Computed values

Crystal  Space group  Method  Remark  Enthalpy of mixing ΔH_mix from the P4/mmm end members MoRh6Ga and MoCo6Ga [meV per atom]
MoCo5RhGa  Pmmm  LDA  doubtful: it includes the strain energy of another functional's geometry  54.93